{"compound": "α-cristobalite SiO₂(101) surface with 4.9 single silanol groups per nm²", "system": "Br atom (bonded to Ga; accepting an H bond from O; one of 3 alike) of intact adsorbed GaBr3, θ = 0.61 nm⁻²", "method": "r²SCAN ΔSCF on r²SCAN+rVV10 geometries", "remark": "its lab check passed, but had no case like this", "binding energy Eb of the bromine 3d5/2 level with respect to the vacuum level of the surface without adsorbates (calibrated to one measured line) [eV]": 75.19}